Computed values

Calculations on AlB2-type B2Nb (P6/mmm, #191) with MS0 yield an average DOS within approximately ±0.4 eV of the Fermi level of 0.320 states/eV per atom.
Calculations on tetragonal ordered Sc5Hf0.5Zr0.5Ag4 (I4/mmm, #139) with r2SCAN meta-GGA yield an average DOS within approximately ±0.4 eV of the Fermi level of 0.954 states/eV per atom and a Sc5HfAg4–Sc5ZrAg4 mixing energy (P4/mmm endmembers as reference) of 0.279 meV per atom.
Calculations on tetragonal intermetallic VNi6In (P4/mmm, #123) with WC yield an average DOS within approximately ±0.4 eV of the Fermi level of 0.676 states/eV per atom.
With optB86b-vdW, we obtain for neutral Al_Si in trigonal cobalt aluminum silicide CoAl6Si2 (P31m, #157) (27 atoms per supercell) an average DOS within approximately ±0.4 eV of the Fermi level of 0.264 states/eV per atom.
With r2SCAN meta-GGA, we obtain for Cu_Rh in cubic intermetallic NbRh3 (Pm-3m, #221) (8.33% Cu substitution) an average DOS within approximately ±0.4 eV of the Fermi level of 0.611 states/eV per atom.
With r2SCAN+SOC, we obtain for Sn substituting for As in Pb2AsI (R3m) (1 in 7) an average DOS within approximately ±0.4 eV of the Fermi level of 0.163 states/eV per atom.
Calculations on neutral P_i in cubic PPdS (P2_13, #198) (24 atoms per supercell) with HISS yield an average DOS within approximately ±0.4 eV of the Fermi level of 0.307 states/eV per atom.
With HSE06+D3(BJ), we obtain for orthorhombic MoS2Se2Ta (Pmc2_1, #26) an average DOS within approximately ±0.4 eV of the Fermi level of 0.325 states/eV per atom.
With rVV10, we obtain for Sb_Te (9-fold site) in monoclinic S2SnTe2W (Cm, #8) (1 of 12 replaced) an average DOS within approximately ±0.4 eV of the Fermi level of 0.453 states/eV per atom.
Calculations on rhombohedral sodium thulium sulfide NaTmS2 (R-3m, #166) with SCAN+rVV10 yield an average DOS within approximately ±0.4 eV of the Fermi level of 0.364 states/eV per atom, a degree of spin polarisation around EF of -93.57 % and a largest atomic spin magnetic moment of 1.912 μ_B.
With DFT (PBEsol), we obtain for Te_P in monoclinic P2S3SbY6 (C2/m, #12) (12.5% Te substitution) an average DOS within approximately ±0.4 eV of the Fermi level of 0.332 states/eV per atom.
Calculations on hexagonal intermetallic TiWMo2Co12 (P-6m2, #187) with OFR2 yield an average DOS within approximately ±0.4 eV of the Fermi level of 0.915 states/eV per atom.
Calculations on triclinic ClMo3S7Zr (P1, #1) (middle impurity pair) with rVV10 yield an average DOS within approximately ±0.4 eV of the Fermi level of 0.204 states/eV per atom and a pair interaction energy E_int (negative values indicate attraction) of 0.433 eV.
Calculations on monoclinic tungsten arsenide WAs2 (C2/m, #12) with HSEsol yield an average DOS within approximately ±0.4 eV of the Fermi level of 0.294 states/eV per atom.
Calculations on neutral Ir_Y in cubic intermetallic SrYIr4 (F-43m, #216) (24 atoms per supercell) with DFT (PBEsol) yield an average DOS within approximately ±0.4 eV of the Fermi level of 0.880 states/eV per atom.
Calculations on monoclinic CHf4N6Zr3 (Cm, #8) with r2SCAN meta-GGA yield an average DOS within approximately ±0.4 eV of the Fermi level of 0.294 states/eV per atom.
Calculations on a neutral Ru vacancy (5-fold site) in LaRu2Sb2 (P4/nmm) (30-atom cell) with rMS-RPBEl yield an average DOS within approximately ±0.4 eV of the Fermi level of 0.600 states/eV per atom.
With vdW-DF-C09, we obtain for monoclinic magnesium niobium oxide MgNb3O8 (Cm, #8) an average DOS within approximately ±0.4 eV of the Fermi level of 0.242 states/eV per atom.
With TM, we obtain for neutral V_Ni (5-fold site) in tetragonal ordered Ni2Ge0.5Si0.5 (P4mm, #99) (24 atoms per supercell) an average DOS within approximately ±0.4 eV of the Fermi level of 0.326 states/eV per atom.
Calculations on ZnCdGa (P4/nmm) with DFT-LDA yield an average DOS within approximately ±0.4 eV of the Fermi level of 0.343 states/eV per atom.
Calculations on Si_C in hexagonal niobium chromium gallium carbide NbCrGaC (P6_3mc, #186) (1 of 8 replaced) with DFT (PBEsol) yield an average DOS within approximately ±0.4 eV of the Fermi level of 0.641 states/eV per atom.
Calculations on rhombohedral Mo3PtSe4Te4 (R3m, #160) with WC yield an average DOS within approximately ±0.4 eV of the Fermi level of 0.391 states/eV per atom.
With HSE06 hybrid DFT, we obtain for Zr_Sc in tetragonal intermetallic ScNb2Al (P4/mmm, #123) (1 of 8 replaced) an average DOS within approximately ±0.4 eV of the Fermi level of 0.630 states/eV per atom.
Calculations on neutral Si_Sn in trigonal GeSi4Sn (P-3m1, #164) (36 atoms per supercell) with rev-vdW-DF2 yield an average DOS within approximately ±0.4 eV of the Fermi level of 0.079 states/eV per atom.
Calculations on neutral Vac_Ti (site 3 of 3) in monoclinic titanium vanadium oxide Ti4VO8 (C2/m, #12) (26 atoms per supercell) with r2SCAN meta-GGA yield an average DOS within approximately ±0.4 eV of the Fermi level of 0.243 states/eV per atom and a largest atomic spin magnetic moment of 1.300 μ_B.
Calculations on Au substituting for Pt in RuPtNi2 (P4/mmm) (1 in 8) with HISS yield an average DOS within approximately ±0.4 eV of the Fermi level of 0.551 states/eV per atom.
Calculations on Zr substituting for Y in YScAg4 (P4/mmm) (1 in 4) with HSE06 hybrid DFT yield an average DOS within approximately ±0.4 eV of the Fermi level of 0.329 states/eV per atom.
Calculations on hexagonal hafnium chromium arsenide HfCrAs (P-62m, #189) with WC yield an average DOS within approximately ±0.4 eV of the Fermi level of 0.769 states/eV per atom.
Calculations on Co_Fe (12-fold site) in cubic intermetallic Fe5Al8 (I-43m, #217) (1 of 10 replaced) with HSE12s yield an average DOS within approximately ±0.4 eV of the Fermi level of 0.271 states/eV per atom, a degree of spin polarisation around EF of -9.61 %, a net spin magnetization integrated over the cell of 23.47 μ_B and a largest atomic spin magnetic moment of 3.025 μ_B.
Calculations on hexagonal tantalum tungsten nitride Ta3W2N5 (P-6m2, #187) with BEEF-vdW yield an average DOS within approximately ±0.4 eV of the Fermi level of 0.372 states/eV per atom.
With HISS, we obtain for Sc2CuGa2 (P4/mbm) an average DOS within approximately ±0.4 eV of the Fermi level of 0.462 states/eV per atom.
With DFT (PBEsol), we obtain for SrAu2ZnGa (I-4m2) an average DOS within approximately ±0.4 eV of the Fermi level of 0.460 states/eV per atom.